With G₀W₀@r2SCAN (with r2SCAN's spin-orbit coupling added), we obtain for MgSnAsP (space group I2₁2₁2₁, #24) a computed smallest direct gap from G0W0 with spin-orbit coupling of 1.85 eV and a computed energy difference between the lowest direct and fundamental quasiparticle gaps (G₀W₀ including spin–orbit coupling) of 0.00 eV.
Calculations on zhangpeishanite (barium fluoride chloride) with G₀W₀@r2SCAN (with r2SCAN's spin-orbit coupling added) yield a computed smallest direct gap from G0W0 with spin-orbit coupling of 8.54 eV and a computed energy difference between the lowest direct and fundamental quasiparticle gaps (G₀W₀ including spin–orbit coupling) of 0.00 eV.
With G₀W₀@r2SCAN (with r2SCAN's spin-orbit coupling added), we obtain for CaGeN2 (space group I-42d) a computed smallest direct gap from G0W0 with spin-orbit coupling of 4.36 eV and a computed energy difference between the lowest direct and fundamental quasiparticle gaps (G₀W₀ including spin–orbit coupling) of 0.00 eV.
Calculations on GaVO4 (space group I-4) with G₀W₀@r2SCAN (with r2SCAN's spin-orbit coupling added) yield a computed smallest direct gap from G0W0 with spin-orbit coupling of 6.32 eV and a computed energy difference between the lowest direct and fundamental quasiparticle gaps (G₀W₀ including spin–orbit coupling) of 0.25 eV.
With G₀W₀@r2SCAN (with r2SCAN's spin-orbit coupling added), we obtain for silicon monoselenide (SiSe) (space group Pmna, #53) a computed smallest direct gap from G0W0 with spin-orbit coupling of 1.66 eV and a computed energy difference between the lowest direct and fundamental quasiparticle gaps (G₀W₀ including spin–orbit coupling) of 0.00 eV.
With G₀W₀@r2SCAN (with r2SCAN's spin-orbit coupling added), we obtain for ZnBeGe₂N₄ (space group Pc, #7) a computed smallest direct gap from G0W0 with spin-orbit coupling of 4.31 eV and a computed energy difference between the lowest direct and fundamental quasiparticle gaps (G₀W₀ including spin–orbit coupling) of 0.00 eV.
With G₀W₀@r2SCAN (with r2SCAN's spin-orbit coupling added), we obtain for ordered Hg₀.₅Zn₀.₅Se (space group P-4m2, #115) a computed smallest direct gap from G0W0 with spin-orbit coupling of 0.83 eV and a computed energy difference between the lowest direct and fundamental quasiparticle gaps (G₀W₀ including spin–orbit coupling) of 0.00 eV.
With G₀W₀@r2SCAN (with r2SCAN's spin-orbit coupling added), we obtain for BaBS₃ (space group P2₁/c, #14) a computed smallest direct gap from G0W0 with spin-orbit coupling of 4.22 eV and a computed energy difference between the lowest direct and fundamental quasiparticle gaps (G₀W₀ including spin–orbit coupling) of 0.00 eV.